First-principles data

* FeLa2O6Zn in P2_1/c: r²SCAN+U E_f -2.72 eV atom⁻¹
* In2MgSe4 in I-4: an optimally tuned hybrid (PBE-based, with a spin-orbit correction) computed difference between the minimum direct gap and the fundamental gap with the optimally tuned hybrid functional 0.00 eV
* LiSr2Rh3 in R-3m: PBEsol (remark: the magnetic order is undecided) largest local moment 0.26 Bohr magnetons, μ_0M 0.00 T, magnitude of the spin polarisation of the Fermi-level density of states 0.0 %, FM stabilisation energy against the most favourable competing order -1 meV per magnetic atom
* OsPdRe6 in P-6m2: r2SCAN shear elastic modulus 183 GPa, Young's modulus of elasticity 470 GPa
* ilmenite-type GeO3Zn: HSE06 computed E_g 4.42 eV
* double perovskite Bi2CrFeO6: r2SCAN largest local moment 3.81 Bohr magnetons, μ_0M 0.19 T, FM stabilisation energy against the most favourable competing order -58 meV per magnetic atom
* Co3FeMnSe4 in P-42m: r2SCAN V/N 19.4 A^3/atom
* BeSiU in P6_3/mmc: PBE total magnetic moment per atom 0.71 μ_B/atom
* FeGaO3 in Cm: r2SCAN E_f -1.85 eV atom⁻¹
* YCuMgS3 in Cmcm: HSE06 computed smallest direct gap 2.29 eV
* ordered Ta1.5Nb0.5Te in Pmma: r²SCAN+rVV10 density 11.45 g/cc, formation energy ΔE_cp relative to the most competing phases 8 meV/atom, cohesive energy E_c 6.43 eV atom⁻¹, electronic density of states at the Fermi level N(E_F) 0.80 per eV per atom
* EuIn in Pm-3m: r2SCAN total magnetic moment per atom 0.00 μ_B/atom